r²SCAN on r²SCAN+rVV10 geometries run on isolated slab with 8 metal-atom layers built from bulk ferroelectric Pca21 ZrO2 in the (011) orientation, polar axis c, with 5 H2O taken up on each face per 38 Å² cell (remark: the same calculation in r2SCAN+rVV10 missed its lab check; includes the effect of the field from its faces' net charge; the bare film is only metastable) finished: binding energy per adsorbed H2O relative to the pristine film (negative for favorable binding) = -1.089 eV
r²SCAN on r²SCAN+rVV10 geometries run on freestanding (110)-oriented tetragonal Hf0.5Zr0.5O2 (P42/nmc) thin film with a thickness of 6 cation layers, indexed on a 3.6 × 3.6 × 5.2 Å cell, Hf and Zr in alternate planes, with 1 × (3 O replaced by 2 N) on each face per 26 Å² cell (remark: not checked against measurements; the bare film is only metastable; it may have no barrier to the lower form; only metastable) finished: formation energy from the clean slab per 2 N substituted for 3 O (NH3 consumed, H2O released, negative if exothermic) = 5.160 eV
r²SCAN on r²SCAN+rVV10 geometries run on free-standing HfO2 slab (parent phase: non-polar orthorhombic Pbcn, orientation: (111), cation layers: 5), indexed on a 4.9 × 5.7 × 5.2 Å cell, with 1 HF taken up on each face per 48 Å² cell (remark: not checked against measurements; the bare film is only metastable; it may have no barrier to the lower form; only metastable) finished: binding energy per adsorbed HF relative to the pristine film (negative for favorable binding) = -2.614 eV